Computed values

We ran r2SCAN on U2SiSb (C2/m) and found that its density of states at the Fermi level is 0.33 per eV per atom.

We ran r2SCAN on PaIr3B2 (P6/mmm) and found that its density of states at the Fermi level is 0.24 per eV per atom.

When KNi2As2 (C2/m) is calculated with r2SCAN, the density of states at the Fermi level is 0.33 per eV per atom.